Simulation summary

Formula & Case & Functional & Remark & Result \\
\hline
PdSb$_{2}$(100) (Pa-3)/SiB$_{3}$(100) (Imma) interface & - & r2SCAN+rVV10 with HSE06 band edges & this method failed a lab check: a barrier's change between two metals on one substrate & n-type barrier height 1.07 eV; p-type barrier height 1.12 eV \\
Sc$_{3}$CoC$_{4}$/Si(110) interface & - & r2SCAN with HSE06 band edges & this method failed its lab check & n-type barrier height 0.41 eV; p-type barrier height 0.71 eV \\
Y$_{2}$Au/Ga$_{2}$AsSb(110) interface & - & r2SCAN with HSE06 band edges & this method failed its lab check & n-type barrier height 0.10 eV; p-type barrier height 0.31 eV \\
Ru(0001)/baddeleyite-structured ZrO$_{2}$(111) stack & - & r2SCAN+rVV10 with HSE06 band edges & - & n-type barrier height 1.61 eV \\
PdAs$_{2}$(110) (Pa-3)/BAs(110) (F-43m) interface & - & r2SCAN+rVV10 with HSE06 band edges & this method failed a lab check: a barrier's change between two metals on one substrate & n-type barrier height 1.58 eV; p-type barrier height 0.17 eV \\
Fm-3m Cu(100) on I41/amd BaCu2O2(001) & - & r2SCAN+rVV10 with HSE06 band edges & this method failed a lab check: a barrier's change between two metals on one substrate & n-type barrier height 0.99 eV; p-type barrier height 1.60 eV \\
Ta$_{2}$C(0001) (P-3m1)/MgB$_{7}$(001) (Imma) interface & - & r2SCAN+rVV10 with HSE06 band edges & this method failed a lab check: a barrier's change between two metals on one substrate & n-type barrier height 0.68 eV; p-type barrier height 1.48 eV \\
Mo(110)/CeO$_{2}$(110) stack & - & r2SCAN+rVV10 with HSE06 band edges & - & n-type barrier height 0.54 eV \\
PtSi(001) film on Si(001) substrate, Sc on the Pt site at the interface & 0.84·10¹⁴ at./cm² & HSE06 & another sort of site lies lower; an idealized interface; the same calculation in r2SCAN failed its lab check & Schottky barrier height for electrons 0.97 eV; Schottky barrier height for holes 0.18 eV \\
PdSn$_{4}$/Ge(111) interface & - & r2SCAN with HSE06 band edges & this method failed its lab check & n-type barrier height 0.72 eV; p-type barrier height -0.07 eV \\
WP$_{2}$(111) (Cmc2$_{1}$)/BaMg$_{2}$As$_{2}$(0001) (P-3m1) interface & - & r2SCAN+rVV10 with HSE06 band edges & this method failed a lab check: a barrier's change between two metals on one substrate & n-type barrier height 0.76 eV; p-type barrier height 0.82 eV \\
IrO$_{2}$(101) (P4$_{2}$/mnm)/Mg$_{2}$PN$_{3}$(100) (Cmc2$_{1}$) interface & - & r2SCAN+rVV10 with HSE06 band edges & this method failed a lab check: a barrier's change between two metals on one substrate & n-type barrier height 3.71 eV; p-type barrier height 1.44 eV \\
NbIr$_{3}$(111) (Pm-3m)/Ta$_{2}$O$_{5}$(100) (C2/c) interface & - & r2SCAN+rVV10 with HSE06 band edges & this method failed a lab check: a barrier's change between two metals on one substrate & n-type barrier height 1.41 eV; p-type barrier height 3.27 eV \\
amorphous Ta0.9Ge0.1O2.45 on GaN & - & r2SCAN with hybrid band edges & a learned potential made the glass; this method failed a lab check: barrier for electrons & electron injection barrier 1.279 eV \\
Ru(10-10) (P6$_{3}$/mmc)/ZnCN$_{2}$(100) (I-42d) interface & - & r2SCAN+rVV10 with HSE06 band edges & this method failed a lab check: a barrier's change between two metals on one substrate & n-type barrier height 1.99 eV; p-type barrier height 2.93 eV \\
Zr(0001)/LiYF$_{4}$(112) stack & - & r2SCAN+rVV10 with HSE06 band edges & - & n-type barrier height 3.19 eV \\
TiC(100) (Fm-3m)/AgGaS$_{2}$(110) (I-42d) interface & - & r2SCAN+rVV10 with HSE06 band edges & this method failed a lab check: a barrier's change between two metals on one substrate & n-type barrier height 1.44 eV; p-type barrier height 0.83 eV \\
Sn(100)/SrO(001) stack & - & r2SCAN+rVV10 with HSE06 band edges & - & n-type barrier height 1.91 eV \\
TiAl$_{3}$(112) (I4/mmm)/La$_{2}$Hf$_{2}$O$_{7}$(110) (Fd-3m) interface & - & r2SCAN+rVV10 with HSE06 band edges & this method failed a lab check: a barrier's change between two metals on one substrate & n-type barrier height 2.06 eV; p-type barrier height 3.85 eV \\
Cd(0001) on Sr-ended SrZrO3(101) (orthorhombic perovskite structure) & - & r2SCAN+rVV10 with HSE06 band edges & - & n-type barrier height 2.17 eV \\
InTe(111) (Fm-3m)/Ag$_{3}$AsS$_{4}$(010) (Pmn2$_{1}$) interface & - & r2SCAN+rVV10 with HSE06 band edges & this method failed a lab check: a barrier's change between two metals on one substrate & n-type barrier height 0.60 eV; p-type barrier height 0.99 eV \\
Au$_{3}$In/AlGaSb$_{2}$(001) interface & - & r2SCAN with HSE06 band edges & this method failed its lab check & n-type barrier height 0.58 eV; p-type barrier height 0.26 eV \\
a-Ga$_{0.8}$Mg$_{0.2}$O$_{1.02}$N$_{0.25}$/4H-SiC stack & - & r2SCAN with hybrid band edges & a learned potential made the glass; this method failed a lab check: barrier for electrons & electron injection barrier -1.066 eV \\
PdGa$_{5}$/CdS(0001) interface & - & r2SCAN with HSE06 band edges & this method failed its lab check & n-type barrier height 0.30 eV; p-type barrier height 1.87 eV \\
NbB(010) (Cmcm)/HfO$_{2}$(11-1) (P2$_{1}$/c) interface & - & r2SCAN+rVV10 with HSE06 band edges & this method failed a lab check: a barrier's change between two metals on one substrate & n-type barrier height 1.47 eV; p-type barrier height 4.20 eV \\
Nb$_{5}$Si$_{3}$/CdTe(001) interface & - & r2SCAN with HSE06 band edges & this method failed its lab check & n-type barrier height 0.43 eV; p-type barrier height 0.82 eV \\
PrMg$_{2}$(111) (Fd-3m)/InSe(0001) (P6$_{3}$/mmc) interface & - & r2SCAN+rVV10 with HSE06 band edges & this method failed a lab check: a barrier's change between two metals on one substrate; 4f levels left out & n-type barrier height 0.49 eV; p-type barrier height 0.63 eV \\
Nb$_{2}$AlC/6H-SiC(0001) interface & - & r2SCAN with HSE06 band edges & this method failed its lab check & n-type barrier height 0.23 eV; p-type barrier height 2.68 eV \\
V$_{3}$Sb(100) (Pm-3n)/SrSiO$_{3}$(100) (C2/c) interface & - & r2SCAN+rVV10 with HSE06 band edges & this method failed a lab check: a barrier's change between two metals on one substrate & n-type barrier height 1.98 eV; p-type barrier height 4.48 eV \\
Rh$_{2}$P(110) (Fm-3m)/AlN(11-20) (P6$_{3}$mc) interface & - & r2SCAN+rVV10 with HSE06 band edges & this method failed a lab check: a barrier's change between two metals on one substrate & n-type barrier height 3.18 eV; p-type barrier height 2.46 eV \\
HfGa$_{3}$/AlN(10-10) interface & - & r2SCAN with HSE06 band edges & this method failed its lab check & n-type barrier height 2.35 eV; p-type barrier height 3.25 eV \\
Ti$_{3}$AlC$_{2}$/GaN(10-10) interface & - & r2SCAN with HSE06 band edges & this method failed its lab check & n-type barrier height 0.71 eV; p-type barrier height 2.44 eV \\